First-principles data

Formula  Space group  Functional  Remark  Result
MgTi3C  Pm-3m  DFT (LDA)  -  Poisson's ratio (Hill average) 0.211; longitudinal speed of sound in a polycrystal 8.431 km/s; transverse speed of sound in a polycrystal 5.102 km/s; elastic Debye temperature 686.5 K
CsCl-type LiPd  Pm-3m  PET-OMAD-S (machine-learned potential)  -  Poisson's ratio (Hill average) 0.316; longitudinal speed of sound in a polycrystal 4.156 km/s; transverse speed of sound in a polycrystal 2.155 km/s; elastic Debye temperature 307.9 K
Zn4Si  Im-3m  DFT (PBEsol)  -  Poisson's ratio (Hill average) 0.344
ZnCdCs2F6  Fm-3m  GAM  -  Poisson's ratio (Hill average) 0.298; longitudinal speed of sound in a polycrystal 4.261 km/s; transverse speed of sound in a polycrystal 2.285 km/s; elastic Debye temperature 292.5 K
AuRhNb6  Pm-3  DFT (PBEsol)  -  Poisson's ratio (Hill average) 0.318; longitudinal speed of sound in a polycrystal 5.582 km/s; transverse speed of sound in a polycrystal 2.882 km/s; elastic Debye temperature 373.8 K
ZnSrBaTeO6  F-43m  LDA+U  -  Poisson's ratio (Hill average) 0.281; longitudinal speed of sound in a polycrystal 6.080 km/s; transverse speed of sound in a polycrystal 3.358 km/s; elastic Debye temperature 479.4 K
TaMgF6  Fm-3m  DFT (PBEsol)  -  Poisson's ratio (Hill average) 0.323; longitudinal speed of sound in a polycrystal 5.362 km/s; transverse speed of sound in a polycrystal 2.739 km/s; elastic Debye temperature 366.3 K
Ni3Fe3Sb2As  P-6  DFT (PBEsol)  not the ground state  Poisson's ratio (Hill average) 0.383; longitudinal speed of sound in a polycrystal 4.206 km/s; transverse speed of sound in a polycrystal 1.831 km/s; elastic Debye temperature 256.0 K
Al3Ru  Pm-3n  DFT (PBEsol)  -  Poisson's ratio (Hill average) 0.252; longitudinal speed of sound in a polycrystal 7.215 km/s; transverse speed of sound in a polycrystal 4.156 km/s; elastic Debye temperature 564.6 K
ZrNi4Ga  F-43m  DFT (PBEsol)  -  Poisson's ratio (Hill average) 0.343; longitudinal speed of sound in a polycrystal 5.684 km/s; transverse speed of sound in a polycrystal 2.778 km/s; elastic Debye temperature 399.6 K
half-Heusler RhZrSb  -  DFT (r2SCAN)  -  Poisson's ratio (Hill average) 0.299; longitudinal speed of sound in a polycrystal 5.354 km/s; transverse speed of sound in a polycrystal 2.869 km/s; elastic Debye temperature 346.7 K
GaAuTi  F-43m  DFT (PBEsol)  -  Poisson's ratio (Hill average) 0.335; longitudinal speed of sound in a polycrystal 4.567 km/s; transverse speed of sound in a polycrystal 2.274 km/s; elastic Debye temperature 289.0 K
SnMg6O8  Fm-3m  PBEsol+D3(BJ)  -  Poisson's ratio (Hill average) 0.208; longitudinal speed of sound in a polycrystal 8.074 km/s; transverse speed of sound in a polycrystal 4.902 km/s; elastic Debye temperature 745.0 K
InAuRhY  Pmmm  DFT (PBEsol)  -  Poisson's ratio (Hill average) 0.376; longitudinal speed of sound in a polycrystal 3.878 km/s; transverse speed of sound in a polycrystal 1.731 km/s; elastic Debye temperature 217.4 K
HfMg6O8  Fm-3m  DFT (PBEsol)  -  Poisson's ratio (Hill average) 0.211; longitudinal speed of sound in a polycrystal 7.320 km/s; transverse speed of sound in a polycrystal 4.428 km/s; elastic Debye temperature 665.6 K
ZnMg3RbPAs2  Pmm2  DFT (PBEsol)  doubtful: two programs disagree under PBEsol  Poisson's ratio (Hill average) 0.320; transverse speed of sound in a polycrystal 1.895 km/s; elastic Debye temperature 219.6 K
SnLaAl  P4/nmm  DFT (PBEsol)  -  Poisson's ratio (Hill average) 0.360; longitudinal speed of sound in a polycrystal 3.757 km/s; transverse speed of sound in a polycrystal 1.759 km/s; elastic Debye temperature 199.1 K
pyrite-type RuTe2  -  DFT (r2SCAN)  -  Poisson's ratio (Hill average) 0.213; longitudinal speed of sound in a polycrystal 5.143 km/s; transverse speed of sound in a polycrystal 3.104 km/s; elastic Debye temperature 363.3 K
Cu3PS4  P-43m  BLYP  -  Poisson's ratio (Hill average) 0.297; longitudinal speed of sound in a polycrystal 5.135 km/s; transverse speed of sound in a polycrystal 2.761 km/s; elastic Debye temperature 342.1 K
AlCoRuZr  F-43m  hybrid DFT (HSE06)  -  Poisson's ratio (Hill average) 0.239; longitudinal speed of sound in a polycrystal 6.762 km/s; transverse speed of sound in a polycrystal 3.961 km/s; elastic Debye temperature 537.5 K
Li6PO5I  F-43m  DFT (PBEsol)  -  Poisson's ratio (Hill average) 0.249; longitudinal speed of sound in a polycrystal 5.904 km/s; transverse speed of sound in a polycrystal 3.414 km/s; elastic Debye temperature 501.9 K
RhCr2  Fd-3m  DFT (PBEsol)  -  Poisson's ratio (Hill average) 0.305; longitudinal speed of sound in a polycrystal 6.792 km/s; transverse speed of sound in a polycrystal 3.596 km/s; elastic Debye temperature 523.3 K
Ag2InSn  Amm2  DFT (PBEsol)  -  Poisson's ratio (Hill average) 0.381; longitudinal speed of sound in a polycrystal 3.319 km/s; transverse speed of sound in a polycrystal 1.455 km/s; elastic Debye temperature 177.6 K
AlLa3O  Pm-3m  DFT (r2SCAN)  -  Poisson's ratio (Hill average) 0.254; longitudinal speed of sound in a polycrystal 4.595 km/s; transverse speed of sound in a polycrystal 2.639 km/s; elastic Debye temperature 296.3 K